1. trigonal Zn₃CdS₃Te (space group P3m1, trigonal), uniaxially strained by -1.5% along [11̄00]: PET-MAD-S 1.6 (machine-learned potential) energy relative to the unstrained structure 1.080 meV per atom, applied uniaxial stress (σ > 0 for tension) -0.999 GPa
2. tetragonal In₆Ir (space group P4/mmm, tetragonal), -1% (001) biaxial strain: PET-OMAD-S (machine-learned potential) energy relative to the unstrained structure 1.641 meV per atom, half-trace of the in-plane stress tensor (compression negative) -1.114 GPa